Formula & Symmetry & Functional & Remark & ΔE$_{mix}$ vs. Amm2 Sr$_{2}$IrAuIn$_{4}$ and Amm2 Ca$_{2}$IrAuIn$_{4}$ [meV atom⁻¹] \\
\hline
monoclinic SrCa$_{3}$Ir$_{2}$Au$_{2}$In$_{8}$ & Cm & r²SCAN+SOC & doubtful: it includes the strain energy of another functional's geometry & 0.048 \\